Computed values

Eu4Ti3O10 (I4/mmm) | DFT (r2SCAN) (remark: the magnetic order is undecided) | net moment 1.6 μB per atom
gallium chloride (C2/m) | rev-vdW-DF2 | net moment 0.0 μB per atom
KPdO3 (R-3) | DFT (r2SCAN) (remark: the magnetic order is undecided) | net moment 0.2 μB per atom
cubic perovskite RbPaO3 | DFT (r2SCAN) | net moment 0.0 μB per atom
MnGe2F6 (C2/c) | r2SCAN+U | net moment 0.0 μB per atom
CrTi2O5 (Pmma) | r2SCAN+U | net moment 0.0 μB per atom
DyRh3PtPb (R3m) | DFT (r2SCAN) (remark: 4f moments left out) | net moment 0.0 μB per atom
plumbic oxide (P-3m1) | HSE06+D3 | net moment 0.0 μB per atom
K2LiInSb2 (P-4m2) | DFT (PBE) | net moment 0.0 μB per atom
SrZn2Sb2 (P-3m1) | DFT (PBE) | net moment 0.0 μB per atom
CoPS (P213) | DFT (PBE) | net moment 0.0 μB per atom
Li2InSb (Fm-3m) | r2SCAN+rVV10 | net moment 0.0 μB per atom
BaMn2As2O (P4/mmm) | DFT (r2SCAN) | net moment 0.0 μB per atom
SrLu2O4 (P2/m) | DFT (r2SCAN) | net moment 0.0 μB per atom
Li2Y2CdTe5 (P3m1) | hybrid DFT (HSE06) | net moment 0.0 μB per atom
gamma-LiFeO2 (I41/amd) | r2SCAN+U | net moment 0.0 μB per atom
Cs4TiSe4 (P4_2/nmc) | DFT (PBE) | net moment 0.0 μB per atom
NaMnAsPO7 (P1) | PBE+U | net moment 0.0 μB per atom
PdIF (Pc) | rev-vdW-DF2 | net moment 0.0 μB per atom
Ti4CoC3 (P63/mmc) | DFT (r2SCAN) | net moment 0.1 μB per atom
Mn2NiBi2 (P6_3mc) | DFT (r2SCAN) | net moment 1.6 μB per atom
ErPt2Si (R-3m) | DFT (PBE) (remark: 4f moments left out) | net moment 0.0 μB per atom
Li4MgIrO6 (C2) | DFT (r2SCAN) | net moment 0.0 μB per atom
Gd2Ru3Ge5 (Ibam) | DFT (r2SCAN) | net moment 0.0 μB per atom